Calculated properties

- Bi7 Cs3 Se12 (Cm): r2SCAN+rVV10, with faces that a learned potential relaxed and DFT didn't E_form of a 5 nm particle from MLFF-relaxed slabs not re-relaxed in DFT -0.628 eV per atom
- Ba1 Pt1 Sn3 (I4mm), face: (0 0 1): r2SCAN+rVV10, with faces that a learned potential relaxed and DFT didn't E_form of a 5 nm particle from MLFF-relaxed slabs not re-relaxed in DFT -0.576 eV per atom
- Fe1 Si3 (P21/m): r2SCAN, with faces that a learned potential relaxed and DFT didn't E_form of a 5 nm particle from MLFF-relaxed slabs not re-relaxed in DFT 0.107 eV per atom
- Ba5 Ga6 O14 (Cmc21): r2SCAN, with faces that a learned potential relaxed and DFT didn't E_form of a 5 nm particle from MLFF-relaxed slabs not re-relaxed in DFT -2.379 eV per atom
- Gd3 O6 Y1 (Ia-3): r2SCAN+rVV10, with faces that a learned potential relaxed and DFT didn't E_form of a 5 nm particle from MLFF-relaxed slabs not re-relaxed in DFT -3.658 eV per atom
- Ca5 In3 (I4/mcm): r2SCAN, with faces that a learned potential relaxed and DFT didn't E_form of a 5 nm particle from MLFF-relaxed slabs not re-relaxed in DFT -0.291 eV per atom
- HfCuGe (I4/mmm): r2SCAN, with faces that a learned potential relaxed and DFT didn't E_form of a 5 nm particle from MLFF-relaxed slabs not re-relaxed in DFT -0.303 eV per atom
- Al1 O7 Si2 Tb1 (P21/c), face: (0 1 1): r2SCAN+rVV10, with faces that a learned potential relaxed and DFT didn't E_form of a 5 nm particle from MLFF-relaxed slabs not re-relaxed in DFT -3.271 eV per atom
- Bi3O2F5 (Pnma): r2SCAN, with faces that a learned potential relaxed and DFT didn't E_form of a 5 nm particle from MLFF-relaxed slabs not re-relaxed in DFT -2.163 eV per atom
- Bi2 Mn1 Zr6 (P-62m): r2SCAN, with faces that a learned potential relaxed and DFT didn't E_form of a 5 nm particle from MLFF-relaxed slabs not re-relaxed in DFT -0.066 eV per atom
- ZnAl2O4 spinel (Fd-3m): r2SCAN, with faces that a learned potential relaxed and DFT didn't E_form of a 5 nm particle from MLFF-relaxed slabs not re-relaxed in DFT -2.740 eV per atom
- quartz (SiO2) (P3221), face: (0 0 1): r2SCAN, with faces that a learned potential relaxed and DFT didn't E_form of a 5 nm particle from MLFF-relaxed slabs not re-relaxed in DFT -2.864 eV per atom
- Hf5Al3N (P63/mcm): r2SCAN, with faces that a learned potential relaxed and DFT didn't E_form of a 5 nm particle from MLFF-relaxed slabs not re-relaxed in DFT -0.453 eV per atom
- Ag1 As3 Ge2 (Cc): r2SCAN+rVV10, with faces that a learned potential relaxed and DFT didn't E_form of a 5 nm particle from MLFF-relaxed slabs not re-relaxed in DFT 0.159 eV per atom
- YSc3O6 (Ia-3), face: (2 1 1): r2SCAN, with faces that a learned potential relaxed and DFT didn't E_form of a 5 nm particle from MLFF-relaxed slabs not re-relaxed in DFT -3.692 eV per atom
- Cu4 P8 Si1 (I41/a): r2SCAN+rVV10, with faces that a learned potential relaxed and DFT didn't E_form of a 5 nm particle from MLFF-relaxed slabs not re-relaxed in DFT -0.046 eV per atom